Computed values

Within r2SCAN meta-GGA, BaPtO3 (C2/m) is found to have a density ρ of 8.184 g/cm³, an average nearest-neighbour interatomic distance of 2.178 Å, an a-axis length of 10.06 Å, a lattice parameter b of 5.667 Å, a c of 5.562 Å and a β (conventional cell) of 103.1 °. A neutral Cu vacancy (VCu) (site 4 of 4) in trigonal AuCu7Sn8 (P-3m1, #164) (48-atom host supercell) was studied in HSE06 hybrid DFT, where its near-Fermi-level density of states (DOS, window half-width ≈ 0.4 eV) equals 0.289 states/eV per atom. Within HSE06 hybrid DFT, substitutional Pb on the In site (PbIn) in monoclinic InAu5Sb2 (P21/m, #11) (substituted fraction x = 1/4) is found to have a near-Fermi-level density of states (DOS, window half-width ≈ 0.4 eV) of 0.305 states/eV per atom. Within r2SCAN meta-GGA, the (010) surface of Ti4Mo (P21/m) (8.7 Å film) is found to have a surface energy of 2.04 J m⁻². orthorhombic Sr3Zn6Ga3Pb2Ge (Fmm2, #42) was studied in DFT-LDA (remark: doubtful: it includes the strain energy of another functional's geometry), where its ΔE_mix vs. I4mm SrZn2GaGe and I4mm SrZn2GaPb equals 1.031 meV atom⁻¹. A (010) slab of HgGa2Se2 (~9 Å thick ({11-20} of the parent hexagonal lattice), outermost Se replaced by S) was studied in sX-LDA, where its conduction band minimum below the vacuum level equals 4.28 eV. orthorhombic Y3IrO (Cmcm, #63) was studied in GGA-PBEsol, where its ΔHf equals -1.58 eV/atom. Within GGA-PBEsol, tetragonal FePt8 (I4/mmm, #139) is found to have a lowest optical phonon frequency at Γ (imaginary shown as negative) of 96.34 cm⁻¹.